With LDA, we obtain for a (010)-oriented surface of orthorhombic Ta₃W₂Mo₃ in No. 71 (6.7 Å film) a work function Φ of 4.7 eV.
Calculations on a nanosheet of trigonal CrSCl (chromium sulfide chloride) in No. 156 (3 layers) with PBEsol+SOC yield a net magnetic moment μ of 1.0 μ_B/atom.
Calculations on the point defect Nb_Cr in cubic Cr₃Ir in No. 223 (1 in 24) with r2SCAN yield a unit-cell edge length a of 4.637 Å, an average distance from the impurity site to the 14 nearest atoms of 2.743 Å and a ΔV_atom/V_atom of 1.717 %.
Calculations on tetragonal Nb₂Si in No. 140 with r2SCAN+SOC yield a calculated VBM–CBM gap of 0.0 eV.
With rev-vdW-DF2, we obtain for Zn substituting for Al (next to 3 Ga, 2 Ge and 5 W) in W3GaAl3Ge2 in C2 (1 in 9) a D(E) averaged from about 0.4 eV below to about 0.4 eV above EF of 0.313 states/eV per atom.
Calculations on a (110)-oriented surface of cubic NbMnFeAl in No. 216 (6.2 Å film) with TASK (remark: doubtful) yield a work function Φ of 4.3 eV.
Calculations on Cu3Zn in Pm-3m with LDA (remark: doubtful: it includes the strain energy of another functional's geometry) yield a formation enthalpy of -0.1 eV per atom. Experimentally, Cu3Zn (phase not stated) has a formation enthalpy of -30.1 kJ/mol, or -0.0781 eV/atom (298 K).
Calculations on a (101̄0)-oriented slab of MgSc₃In₂ (about 9 Å thick ({211} on the underlying cubic axes), with Al for the outermost In) with LDA yield a work function Φ of 3.3 eV.
With PBEsol, we obtain for the point defect V_Zr× in trigonal HfZrAsP in No. 164 (32-atom cell, from the pure elements) (remark: doubtful) a formation energy E_f of 4.2 eV.
Calculations on hexagonal Ta₄GaGeC₂ in No. 187 with PBEsol (remark: without LO-TO splitting) yield a top zone-centre optical mode of 673 1/cm.
Calculations on La4InTe3 in I4/mmm with rMS-RPBEl yield a D(E) averaged from about 0.2 eV below to about 0.2 eV above EF of 0.412 states/eV per atom.
Calculations on a neutral Ta vacancy in Ta4AlSi in P4/mcc (24-atom cell) with WC yield a D(E) averaged from about 0.4 eV below to about 0.4 eV above EF of 0.588 states/eV per atom.